Formula  Case  Theory  Remark  Result
the aqueous oxidation of the Si-Si bond of SiH(SiH3)2-SiH3 (a cluster model of silicon) by H2O2  no further explicit waters, etchant at 1 mol/L, one-step oxidation  ωB97M-V/C-PCM//B3LYP-D4  this method missed its lab check  G_rel of the reactant complex (RC) at 25 °C, with the infinitely separated reactants set to zero 31.2 kJ mol⁻¹; ΔG‡ relative to separated reactants for 2 Si-O bonds forming, Si-Si bond breaking and O-O bond breaking, 25 °C 169.1 kJ mol⁻¹; Gibbs free energy of the product complex relative to the separated reactants at 25 °C -463.6 kJ mol⁻¹
aqueous cleavage of the Sn-O bond of Sn(OH)3-OIn(OH)2(H2O) (a cluster model of an oxide of In, Ga, Zn or Sn, such as IGZO or ITO) by acid hydrolysis with H3O⁺  3 further explicit waters, etchant at 1 mol/L, hydrolysis  LC-ωPBE-D3(BJ)/SMD//B3LYP-D4  this method missed its lab check; includes the metal's uptake of water; the metal may hold too few waters; forms with a further bridge, which can be much lower, were left out  G_rel of the reactant complex (RC) at 25 °C, with the infinitely separated reactants set to zero -119.3 kJ mol⁻¹; TS ΔG relative to infinitely separated reactants, Sn-O cleavage and H transfer, 25 °C -64.7 kJ mol⁻¹; Gibbs free energy of the product complex relative to the separated reactants at 25 °C -90.1 kJ mol⁻¹
Si-Br cleavage reaction between the OH⁻ anion and halogen-etched silicon in aqueous media (cluster model: Si(SiH₃)₃-Br)  no further explicit waters, etchant at 1 mol/L, direct path with no adduct  PBE0-D3(BJ)/SMD//B3LYP-D4  this method missed its lab check; with so few waters the separated reactants lie too high, so the etchant seems too reactive  G_rel of the reactant complex (RC) at 25 °C, with the infinitely separated reactants set to zero 18.2 kJ mol⁻¹; Gibbs free energy of the product complex relative to the separated reactants at 25 °C -134.0 kJ mol⁻¹
Si-Si oxidation step for Si in HCl/H₂O₂/H2O solution (cluster model: SiH₂F-SiH₃)  3 further explicit waters, etchant at 1 mol/L, its parts already together, one-step oxidation  LC-ωPBE-D3(BJ)/SMD//B3LYP-D4  this method missed its lab check  G_rel of the reactant complex (RC) at 25 °C, with the infinitely separated reactants set to zero 17.2 kJ mol⁻¹; Gibbs energy barrier ΔG‡ from separated reactants, Si-Si and O-O rupture with 3 Si-O bonds formed and 2 H transfers, 25 °C 110.7 kJ mol⁻¹; Gibbs free energy of the product complex relative to the separated reactants at 25 °C -510.9 kJ mol⁻¹
Si-Ge bond oxidation in SiGe (modeled as a Si(OH)F₂-GeH₃ cluster) by peracetic acid (PAA) in aqueous solution  3 further explicit waters, etchant at 1 mol/L, multistep oxidation  ωB97M-V/C-PCM//B3LYP-D4  this method missed its lab check  G_rel of the reactant complex (RC) at 25 °C, with the infinitely separated reactants set to zero 31.2 kJ mol⁻¹; G(TS1) − G(separated reactants) for Si–O bond formation with H transfer at 25 °C 58.6 kJ mol⁻¹; free energy of the adduct intermediate relative to the isolated reactants at 25 °C 45.1 kJ mol⁻¹; Gibbs energy at 25 °C of the 2nd TS (forming bond Ge–O, breaking bonds Si–Ge and O–O) minus that of the separated reactants 70.9 kJ mol⁻¹; Gibbs free energy of the product complex relative to the separated reactants at 25 °C -452.4 kJ mol⁻¹
neutral Si–O bond hydrolysis in SiF₃–OSi(OH)₃ (SiO₂ cluster model) in water  1 further explicit water, in pure water, associative path  PBE0-D3(BJ)/SMD//B3LYP-D4  this method missed its lab check  G_rel of the reactant complex (RC) at 25 °C, with the infinitely separated reactants set to zero 4.1 kJ mol⁻¹; Gibbs energy of activation Δ‡G for TS1 measured from the isolated reactants (formation of the Si-O bond, 25 °C) 22.5 kJ mol⁻¹; Gibbs free energy at 25 °C of adduct intermediate Int1 referenced to the infinitely separated reactants 14.5 kJ mol⁻¹; Gibbs free energy of the second transition state (H transfer) relative to the separated reactants at 25 °C 28.1 kJ mol⁻¹; free energy of intermediate 2 (an adduct) with respect to the isolated reactants at 25 °C 23.8 kJ mol⁻¹; free energy of adduct intermediate IM3 with respect to the isolated reactants at 25 °C 31.3 kJ mol⁻¹
the aqueous oxidation of the Ge-Si bond of GeH(SiH3)2-SiH3 (a cluster model of SiGe) by H2SO5  3 further explicit waters, etchant at 1 mol/L, its parts already together, one-step oxidation  ωB97M-V/C-PCM//B3LYP-D4  this method missed its lab check  G_rel of the reactant complex (RC) at 25 °C, with the infinitely separated reactants set to zero 40.1 kJ mol⁻¹; Gibbs free energy of the product complex relative to the separated reactants at 25 °C -403.6 kJ mol⁻¹
NH₃-facilitated water attack on cluster-modeled SiO₂ (Si(OSiH₃)₃-OH) with Si-O bond rupture in an aqueous medium  3 further explicit waters, etchant at 1 mol/L, associative path  ωB97M-V/C-PCM//B3LYP-D4  this method missed its lab check  G_rel of the reactant complex (RC) at 25 °C, with the infinitely separated reactants set to zero 12.8 kJ mol⁻¹; Gibbs energy of activation Δ‡G for TS1 measured from the isolated reactants (formation of the Si-O bond, 25 °C) 60.8 kJ mol⁻¹; Gibbs free energy at 25 °C of adduct intermediate Int1 referenced to the infinitely separated reactants 49.6 kJ mol⁻¹; free energy of intermediate 2 (an adduct) with respect to the isolated reactants at 25 °C 38.4 kJ mol⁻¹; ΔG(TS3, H transfer) vs. separated reactants at 25 °C 62.8 kJ mol⁻¹; G(TS4) − G(separated reactants) for Si-O cleavage at 25 °C 58.4 kJ mol⁻¹